Calculated properties

ZrSnN2 (R-3m); r²SCAN; net magnetic moment: 0.00 μB/atom
LaBi₂O₄I (P4/mmm, #123); G0W0@r2SCAN (with r2SCAN's spin-orbit coupling added); computed least direct gap by G0W0 with spin-orbit coupling: 2.38 eV; computed excess of the least direct gap over the band gap by G0W0 with spin-orbit coupling: 0.34 eV
LaNi (Cmcm); linear response in PBEsol; electron-phonon coupling λ: 0.60
PdGeS (Pca21); r²SCAN; formation energy: -0.49 eV/atom
BaAl₂TeI₆ (P1, #1); r2SCAN+rVV10; volume: 41.3 Å³/atom
KNa4Cl5 (I4/m); G0W0@r2SCAN; computed excess of the least direct gap over the band gap by G0W0, before the exciton: 0.00 eV
KSbCl₂F₂ (P2₁/m, #11); HSE06; computed band gap: 4.78 eV
Ge₂SCl₂ (Cmcm, #63); r²SCAN; volume: 30.0 Å³/atom